First-principles data

When FeK3Cl5 (C2/c, monoclinic) is calculated with r2SCAN+U+rVV10 (remark: the magnetic order is undecided), the maximum on-site magnetic moment is 3.60 μB, the magnetisation μ0M is 0.21 T and the energy by which FM order is favored over the best competing order is 0.0 meV per magnetic atom.
When MnRbO2 (I-42d, tetragonal) is calculated with r2SCAN+U, the maximum on-site magnetic moment is 3.37 μB, the magnetisation μ0M is 0.69 T, the magnitude of the spin polarization at the Fermi level is 100 % and the energy by which FM order is favored over the best competing order is 14 meV per magnetic atom.
We ran PBE on FeMo2B (Cmcm, orthorhombic) and found that its maximum on-site magnetic moment is 0.65 μB, its magnetisation μ0M is 0.00 T, its magnitude of the spin polarization at the Fermi level is 0.0 % and its energy by which FM order is favored over the best competing order is -3 meV per magnetic atom.
When MnCoS2 (I-42d, tetragonal) is calculated with r²SCAN, the maximum on-site magnetic moment is 4.06 μB, the magnetisation μ0M is 0.30 T and the energy by which FM order is favored over the best competing order is -249 meV per magnetic atom.
When Os2ScSi2 (Pbcm, orthorhombic) is calculated with r²SCAN, the maximum on-site magnetic moment is 0.32 μB, the magnetisation μ0M is 0.00 T, the magnitude of the spin polarization at the Fermi level is 0.0 % and the energy by which FM order is favored over the best competing order is -2 meV per magnetic atom.
We ran r²SCAN on RhRuV2 (Pmmm, orthorhombic) and found that its maximum on-site magnetic moment is 0.77 μB, its magnetisation μ0M is 0.00 T, its magnitude of the spin polarization at the Fermi level is 14 % and its energy by which FM order is favored over the best competing order is -25 meV per magnetic atom.
When FeK2RbO5 (I4/mcm, tetragonal) is calculated with r²SCAN, the maximum on-site magnetic moment is 1.28 μB, the magnetisation μ0M is 0.07 T and the energy by which FM order is favored over the best competing order is -8 meV per magnetic atom.
When βI-lithium cobalt silicate is calculated with r2SCAN+U, the maximum on-site magnetic moment is 2.50 μB, the magnetisation μ0M is 0.00 T and the energy by which FM order is favored over the best competing order is -5 meV per magnetic atom.